DFT results

Q: What does r²SCAN give for ordered Sn0.125Ge0.25Si0.625 [#156]?
A: The DOS near E_F (about ±0.4 eV) is 0.098 states/eV per atom.

Q: What does HSE give for the (110) YB6 surface [#221] (film 11.5 angstroms in thickness) (remark: doubtful: it includes the strain energy of another functional's geometry)?
A: The γ_surf is 2.94 J m-2.